rhombohedral Ti2Ge5C7 in No. 160, cell parameters taken from Ti2Si5C7
functional: PET-OMat-S+D3(BJ) (machine-learned potential)
lowest optical phonon at the zone centre (negative if imaginary): 38.07 cm⁻¹

hexagonal ScZrN in No. 187, under biaxial strain of +0.75% in the (11-20) plane
functional: GGA-PBEsol
lowest optical phonon at the zone centre (negative if imaginary): 43.23 cm⁻¹

tetragonal V3Cu2 in No. 139, 4 GPa
functional: r²SCAN
lowest optical phonon at the zone centre (negative if imaginary): 153.0 cm⁻¹

tetragonal MgGa2Te4 in No. 111
functional: PET-OMat-S (machine-learned potential)
lowest optical phonon at the zone centre (negative if imaginary): 54.13 cm⁻¹

2H-niobium(IV) selenide, [1-100]–[0001] shear strain: +1.5%
functional: rVV10
lowest optical phonon at the zone centre (negative if imaginary): 15.88 cm⁻¹

rhombohedral Cd5SSeTe3 in No. 160, -1.6% axial strain in the [0001] direction
functional: Stillinger-Weber (force field)
lowest optical phonon at the zone centre (negative if imaginary): 33.53 cm⁻¹

tetragonal Ti2VNi in No. 123
functional: PET-OMat-S (machine-learned potential)
lowest optical phonon at the zone centre (negative if imaginary): 158.0 cm⁻¹

orthorhombic V2Mn3Al in No. 65
functional: GGA-PBEsol
remark: doubtful
lowest optical phonon at the zone centre (negative if imaginary): 177.9 cm⁻¹

Mg3Hg3S4Se2 in P3m1
functional: r²SCAN
lowest optical phonon at the zone centre (negative if imaginary): 16.58 cm⁻¹

Ga4P3As in Pmm2
functional: GGA-PBEsol
lowest optical phonon at the zone centre (negative if imaginary): 77.97 cm⁻¹
mean lattice thermal conductivity at 300 K: 42.63 W/(m K)
mean lattice thermal conductivity at 300 K with a single isotope of each element: 44.15 W/(m K)

trigonal RbSrSbCl6 in No. 149
functional: HSE
lowest optical phonon at the zone centre (negative if imaginary): 28.66 cm⁻¹

monoclinic K2Ag2ThS4 in No. 12
functional: SevenNet-0 (machine-learned potential)
lowest optical phonon at the zone centre (negative if imaginary): 50.15 cm⁻¹

tetragonal Ta3Tl in No. 123, 3 GPa
functional: r²SCAN
lowest optical phonon at the zone centre (negative if imaginary): 111.5 cm⁻¹

Ga5N3PAs in Imm2
functional: PET-OMAD-S (machine-learned potential)
lowest optical phonon at the zone centre (negative if imaginary): 71.07 cm⁻¹

trigonal Sn2In2STe4 in No. 164
functional: r2SCAN+rVV10
lowest optical phonon at the zone centre (negative if imaginary): -50.64 cm⁻¹

tetragonal lithium gallium disulfide in No. 122
functional: optB88-vdW
lowest optical phonon at the zone centre (negative if imaginary): 131.1 cm⁻¹

cubic YZrF6 in No. 225, cell parameters taken from ScZrF6
functional: SevenNet-0 (machine-learned potential)
lowest optical phonon at the zone centre (negative if imaginary): -110.5 cm⁻¹

orthorhombic Ba2ZnO3 in No. 62
functional: GGA-PBEsol
lowest optical phonon at the zone centre (negative if imaginary): 50.40 cm⁻¹
mean electronic relative permittivity: 4.552
long-wavelength refractive index (mean over directions): 2.134

CdP2 in Pna21, -1.2% biaxial strain in the (001) plane
functional: GGA-PBEsol
lowest optical phonon at the zone centre (negative if imaginary): 56.13 cm⁻¹

Zr2NbCo2 in Immm, +2.4% biaxial strain in the (001) plane
functional: r²SCAN
lowest optical phonon at the zone centre (negative if imaginary): 127.8 cm⁻¹

tetragonal BaCuF4 in No. 127
functional: PBE0
lowest optical phonon at the zone centre (negative if imaginary): 37.24 cm⁻¹

trigonal Ga2AlAs3 in No. 156, (0001) biaxial strain, ε_∥ = +3.6%, ε_⊥ = 0
functional: HSE
lowest optical phonon at the zone centre (negative if imaginary): 41.21 cm⁻¹

orthorhombic La2Al2O2Se3S in No. 26
functional: HISS
lowest optical phonon at the zone centre (negative if imaginary): 64.09 cm⁻¹

tetragonal WMn2Pt in No. 123, +1.6% strain along the [110] axis, no transverse cell relaxation
functional: GGA-PBEsol
lowest optical phonon at the zone centre (negative if imaginary): 108.2 cm⁻¹

tetragonal LaScGa2 in No. 123, -0.5% axial strain in the [001] direction
functional: PET-MAD-S 1.6 (machine-learned potential)
lowest optical phonon at the zone centre (negative if imaginary): 73.01 cm⁻¹

CrB-type scandium monosilicide, -1% axial strain in the [010] direction
functional: GAM
lowest optical phonon at the zone centre (negative if imaginary): 226.7 cm⁻¹

ScZrW4 in F-43m, -0.75% biaxial strain in the (111) plane
functional: PET-OMAD-S (machine-learned potential)
lowest optical phonon at the zone centre (negative if imaginary): 138.7 cm⁻¹

tetragonal CuGa3P2Se2 in No. 115
functional: MACE-MPA-0 (machine-learned potential)
lowest optical phonon at the zone centre (negative if imaginary): 55.14 cm⁻¹

tetragonal WCo3Al2 in No. 123, under biaxial strain of -1.5% in the (001) plane
functional: r²SCAN
lowest optical phonon at the zone centre (negative if imaginary): 126.5 cm⁻¹

tetragonal Pb2TaO4 in No. 139, 2 GPa
functional: MACE-MPA-0 (machine-learned potential)
lowest optical phonon at the zone centre (negative if imaginary): -70.28 cm⁻¹

orthorhombic VHf2NbC4 in No. 65
functional: GGA-PBEsol
lowest optical phonon at the zone centre (negative if imaginary): 114.9 cm⁻¹

YInS3 in Cmc21
functional: r2SCAN+D3(BJ)
lowest optical phonon at the zone centre (negative if imaginary): 39.49 cm⁻¹